DFT results

Task: estimate the DFT (r2SCAN) result for YCo₃Ti₂N₄ in P1.
Answer: ρ_calc 6.23 g/cm^3, E_hull (compound itself excluded from the hull) 147 meV/atom, energy of cohesion 5.74 eV/atom and D(EF) 0.37 per eV per atom

Task: estimate the r2SCAN+U result for Ni₃ZrO₅ in P3.
Answer: ρ_calc 6.10 g/cm^3 and E_hull (compound itself excluded from the hull) 78 meV/atom

Task: estimate the DFT (r2SCAN) result for ZrB8 in C2/m.
Answer: ρ_calc 3.96 g/cm^3, E_hull (compound itself excluded from the hull) 135 meV/atom, energy of cohesion 6.35 eV/atom and D(EF) 0.13 per eV per atom

Q: What does DFT (r2SCAN) give for Co₂IrSn in P3̄?
A: The ρ_calc is 11.66 g/cm^3, the E_hull (compound itself excluded from the hull) is 118 meV/atom, the energy of cohesion is 4.97 eV/atom and the D(EF) is 0.54 per eV per atom.

Q: What does r2SCAN+rVV10 give for AgBi₂Te₄ in R3?
A: The ρ_calc is 7.80 g/cm^3, the E_hull (compound itself excluded from the hull) is 28 meV/atom and the energy of cohesion is 2.79 eV/atom.

Task: estimate the DFT (r2SCAN) result for RbTiTe2 in R-3m.
Answer: ρ_calc 5.01 g/cm^3, E_hull (compound itself excluded from the hull) 49 meV/atom, energy of cohesion 3.51 eV/atom and D(EF) 0.40 per eV per atom

Q: What does DFT (r2SCAN) give for ramsdellite manganese dioxide?
A: The ρ_calc is 4.87 g/cm^3, the E_hull (compound itself excluded from the hull) is 10 meV/atom and the energy of cohesion is 4.97 eV/atom.
In the lab, it shows a density of 4.874 g/cm³ (ramsdellite, from unit cell). In the lab, MnO2 (phase not stated) shows a cohesive energy of 1299.1 kJ/mol (enthalpy of atomisation at 298 K).

Q: What does DFT (r2SCAN) give for Cu₂Zr₂O₅ in P1̄?
A: The ρ_calc is 6.29 g/cm^3, the E_hull (compound itself excluded from the hull) is 68 meV/atom, the energy of cohesion is 6.31 eV/atom and the D(EF) is 0.06 per eV per atom.

Task: estimate the r2SCAN+rVV10 result for Sn₃GeTe₄ in I4̄3m.
Answer: ρ_calc 6.42 g/cm^3, E_hull (compound itself excluded from the hull) 23 meV/atom and energy of cohesion 3.27 eV/atom

Q: What does r2SCAN+U give for cobalt metastannate in R3c?
A: The ρ_calc is 6.64 g/cm^3 and the E_hull (compound itself excluded from the hull) is 11 meV/atom.

Q: What does DFT (PBEsol) give for V₃Mn₂Fe in P3̄m1?
A: The ρ_calc is 7.76 g/cm^3, the E_hull (compound itself excluded from the hull) is 6 meV/atom and the D(EF) is 0.77 per eV per atom.

Q: What does SCAN give for B1 lanthanum monotelluride?
A: The ρ_calc is 6.50 g/cm^3 and the D(EF) is 0.70 per eV per atom.
Experimentally, it has a density of 6.68 g/cm³ (cubic, theoretical density).

Q: What does DFT (r2SCAN) give for K₄FeTe₃ in Pnma?
A: The ρ_calc is 3.04 g/cm^3, the E_hull (compound itself excluded from the hull) is 32 meV/atom and the energy of cohesion is 2.82 eV/atom.

Task: estimate the DFT (r2SCAN) result for CsK₄BaMg₈Ga₈(NO)F₄₈·2H₂O in P1.
Answer: ρ_calc 3.31 g/cm^3 and energy of cohesion 4.43 eV/atom

Q: What does DFT (r2SCAN) give for aluminum orthoborate in P2₁/c?
A: The ρ_calc is 3.69 g/cm^3, the E_hull (compound itself excluded from the hull) is 42 meV/atom and the energy of cohesion is 6.58 eV/atom.

Task: estimate the r2SCAN+rVV10 result for BiSc₂O₅ in P1.
Answer: ρ_calc 6.15 g/cm^3, E_hull (compound itself excluded from the hull) 73 meV/atom and energy of cohesion 5.97 eV/atom

Task: estimate the DFT (r2SCAN) result for Li₂Ti₂VN₅ in P1̄.
Answer: ρ_calc 4.20 g/cm^3, E_hull (compound itself excluded from the hull) 26 meV/atom and energy of cohesion 5.46 eV/atom

Q: What does DFT (r2SCAN) give for Zn2AuInO4 in R-3m?
A: The ρ_calc is 7.95 g/cm^3, the E_hull (compound itself excluded from the hull) is 11 meV/atom and the energy of cohesion is 3.92 eV/atom.

Task: estimate the r2SCAN+rVV10 result for Ti₂VTeSe₄ in P1̄.
Answer: ρ_calc 5.52 g/cm^3, E_hull (compound itself excluded from the hull) 52 meV/atom, energy of cohesion 4.63 eV/atom and D(EF) 0.06 per eV per atom

Task: estimate the r2SCAN+U result for Ti₂GeO₃ in Imm2.
Answer: ρ_calc 4.60 g/cm^3, E_hull (compound itself excluded from the hull) 157 meV/atom and D(EF) 0.06 per eV per atom

Q: What does r2SCAN+rVV10 give for Y₂GeS in I4₁/amd?
A: The ρ_calc is 5.05 g/cm^3, the E_hull (compound itself excluded from the hull) is -21 meV/atom, the energy of cohesion is 5.71 eV/atom and the D(EF) is 0.14 per eV per atom.

Task: estimate the DFT (r2SCAN) result for Ti₂GeO₂ in P6₃/mmc.
Answer: ρ_calc 5.24 g/cm^3, E_hull (compound itself excluded from the hull) 171 meV/atom, energy of cohesion 5.91 eV/atom and D(EF) 0.36 per eV per atom

Q: What does DFT (r2SCAN) give for Mn₅Hg in C2/m?
A: The ρ_calc is 8.36 g/cm^3, the E_hull (compound itself excluded from the hull) is 16 meV/atom, the energy of cohesion is 2.75 eV/atom and the D(EF) is 0.43 per eV per atom.

Task: estimate the r2SCAN+rVV10 result for ZnGaSe2 in Pnnm.
Answer: ρ_calc 5.05 g/cm^3, E_hull (compound itself excluded from the hull) 80 meV/atom and energy of cohesion 3.20 eV/atom